[SevenNet-l3i5 (machine-learned potential)] EuCuSCl (space group P4/nmm): lowest optical phonon frequency at Γ (imaginary shown as negative) = 13.82 1/cm
[r²SCAN] MnNiAl₂ (space group P4/mmm): lowest optical phonon frequency at Γ (imaginary shown as negative) = 177.6 1/cm
[SevenNet-l3i5 (machine-learned potential)] MoNb₃CrN₅ (space group Imm2): lowest optical phonon frequency at Γ (imaginary shown as negative) = -305.7 1/cm
[PBEsol] Ni₆CuAgGa₄ (space group I4/mmm): lowest optical phonon frequency at Γ (imaginary shown as negative) = 89.47 1/cm
[r²SCAN] MoWO₆ (space group P4mm), -3% biaxial strain parallel to (001): lowest optical phonon frequency at Γ (imaginary shown as negative) = -165.4 1/cm
[PET-OMat-S+D3(BJ) (machine-learned potential)] C₁₀H₁₆N₄O₄ (space group P2₁/c), P = 3 GPa: lowest optical phonon frequency at Γ (imaginary shown as negative) = 18.31 1/cm
[PET-OMat-S (machine-learned potential)] Mg₂ZrCu (space group I4/mmm): lowest optical phonon frequency at Γ (imaginary shown as negative) = 68.72 1/cm
[HSE06] Au₅Cu₃ (space group I4mm): lowest optical phonon frequency at Γ (imaginary shown as negative) = 55.31 1/cm
[SevenNet-0 (machine-learned potential)] Nb₆C₅As (space group P-31m): lowest optical phonon frequency at Γ (imaginary shown as negative) = 35.62 1/cm
[PBEsol] Li₇Nb₁₂N₂₄ (space group P-1): lowest optical phonon frequency at Γ (imaginary shown as negative) = 38.11 1/cm
[MEAM (force field)] MnFe₄Ni₃ (space group Pmm2): lowest optical phonon frequency at Γ (imaginary shown as negative) = 25.81 1/cm
[SevenNet-0 (machine-learned potential)] Ag₄La₃SbO₄S₄ (space group I4mm): lowest optical phonon frequency at Γ (imaginary shown as negative) = -47.60 1/cm
[PET-OMat-S (machine-learned potential)] Cr₃NiAl₄ (space group P4/mmm): lowest optical phonon frequency at Γ (imaginary shown as negative) = 121.5 1/cm
[PET-OMat-S (machine-learned potential)] TaTi₃C₂Ge₂ (space group Pmm2): lowest optical phonon frequency at Γ (imaginary shown as negative) = 79.13 1/cm
[PBEsol] CdScPS (space group R3m): lowest optical phonon frequency at Γ (imaginary shown as negative) = 43.26 1/cm, mean clamped-ion dielectric constant = 7.367, isotropically averaged refractive index n(λ → ∞) = 2.714, birefringence (n_e − n_o) = 0.135
[PET-OMAD-S+D3(BJ) (machine-learned potential)] C₇H₁₀O₅ (space group P2₁), P = 1.5 GPa: lowest optical phonon frequency at Γ (imaginary shown as negative) = 50.52 1/cm
[PBEsol] MgCd2Sc6Al3 (space group C2/m): lowest optical phonon frequency at Γ (imaginary shown as negative) = 40.73 1/cm
[PBEsol] MnFeHfSn₂ (space group I-4m2): lowest optical phonon frequency at Γ (imaginary shown as negative) = 65.99 1/cm
[HSE06] TiRhCuSn (space group F-43m): lowest optical phonon frequency at Γ (imaginary shown as negative) = 114.2 1/cm
[LDA] MoSiC2 (space group P-4m2): lowest optical phonon frequency at Γ (imaginary shown as negative) = 203.4 1/cm
[MACE-MPA-0 (machine-learned potential)] Ag₄Mg₅Al (space group P4/mmm): lowest optical phonon frequency at Γ (imaginary shown as negative) = 47.81 1/cm
[PET-MAD-S 1.6+D3(BJ) (machine-learned potential)] Hf₃S₅Se (space group Cm): lowest optical phonon frequency at Γ (imaginary shown as negative) = 52.84 1/cm
[PET-OMat-S (machine-learned potential)] Nb4Cu3Rh (space group Pmmm): lowest optical phonon frequency at Γ (imaginary shown as negative) = 90.68 1/cm
[MACE-MPA-0 (machine-learned potential)] In₄AlP₄Sb (space group R3m): lowest optical phonon frequency at Γ (imaginary shown as negative) = 31.21 1/cm
[MACE-MPA-0 (machine-learned potential)] Ti2Nb2B3 (space group R-3m): lowest optical phonon frequency at Γ (imaginary shown as negative) = 72.07 1/cm
[GFN1-xTB (tight binding)] Pb₄HgSe₂Te₃ (space group I4mm): lowest optical phonon frequency at Γ (imaginary shown as negative) = -65.25 1/cm
[MACE-MPA-0 (machine-learned potential)] Cu₂SnSe₂Te (space group Imm2): lowest optical phonon frequency at Γ (imaginary shown as negative) = 54.23 1/cm
[MEAM (force field)] Ti₃Co₅ (space group Cmmm): lowest optical phonon frequency at Γ (imaginary shown as negative) = 83.63 1/cm
[PET-OMat-S (machine-learned potential)] Mg₃Zn₃Se₅Te (space group P3m1): lowest optical phonon frequency at Γ (imaginary shown as negative) = 27.07 1/cm
[rev-vdW-DF2] In₂S₂Te (space group R3m): lowest optical phonon frequency at Γ (imaginary shown as negative) = 42.47 1/cm
[PET-OMat-S (machine-learned potential)] Ti₄VSe₈ (space group C2/m): lowest optical phonon frequency at Γ (imaginary shown as negative) = 99.00 1/cm
[PET-OMat-S (machine-learned potential)] Nb4W5Ta (space group P4/mmm): lowest optical phonon frequency at Γ (imaginary shown as negative) = 37.74 1/cm